DFT results

In2Ga4S9 (P-4n2) by r²SCAN+rVV10 => volume 23.1 Å³/atom
LiGaZrSn2Ta2O13 (#20) by DFT-r2SCAN => depth of the self-trapped hole's level 2.10 eV, hole self-trapping energy 0.90 eV
ZnTa3S6 (P63/mcm), (0001) surface by DFT-PBEsol => work function 4.57 eV
Mg2SiO4 (R-3) by DFT-HSE06 => theoretical band gap 6.04 eV [measured: Mg2SiO4 (forsterite, Pnma): band gap = 7.8 eV]
La4Se (#129) by r²SCAN+rVV10 => density 5.82 g/cm³, energy above competing phases 77 meV/atom, cohesive energy 4.76 eV/atom, states at Fermi level 0.68 per eV per atom
(10-13) Bi4GeS7 surface (#164) by r²SCAN+rVV10 => surface energy 0.43 J/m2
Si2H2S3 (#62) by r²SCAN+D3 => strongest infrared line 471 cm⁻¹, strength of the strongest infrared line 1353 km/mol per formula unit, strength per volume of all the infrared lines 22.48 km/mol per Å³, share of the strongest infrared line in the strength of all 46 %, highest vibration at Γ, without the longitudinal shift 2277 cm⁻¹
Rb2Ba2Ca3H12 (#148) by DFT-r2SCAN => magnetic moment 0.00 μB/atom
MgThN2 (#166) by DFT-HSE06 => theoretical least direct gap 3.19 eV, theoretical band gap with spin-orbit coupling 2.29 eV
Pd33Se4 (R3) by r²SCAN+rVV10 => theoretical band gap 0.00 eV
ZnGaO(BO3) (#62) by DFT-r2SCAN => shear modulus 68 GPa, Young's modulus 182 GPa
ZnAl (#194) by DFT-r2SCAN => density 5.06 g/cm³, energy above competing phases 21 meV/atom, cohesive energy 2.51 eV/atom, states at Fermi level 0.31 per eV per atom
Al23O7 (#156) by DFT-PBEsol => formation energy -1.12 eV/atom
Hg3Te2Se (#44) by r²SCAN+rVV10 => magnetic moment 0.00 μB/atom
GaTi17O36 (#119) by DFT-r2SCAN => formation energy -3.22 eV/atom
(0001) OsIr3 surface (#194) by DFT-r2SCAN => work function 5.54 eV